First-principles data

At the the learned potential PET-MAD, at its own relaxed structure and not DFT's level, Cu₄BiS₄ [R3̄m] shows a MLFF-relaxed volume of 18.50 Å^3/atom, a formation energy E_f from a purely MLIP-based relaxation of -0.265 eV atom⁻¹ and an energy above the convex hull after relaxation with a machine-learned potential alone of 37 meV atom⁻¹.
According to r2SCAN+rVV10, Mg₃SbAs [R3m] has a cell volume per atom of 26.3 Å^3/atom.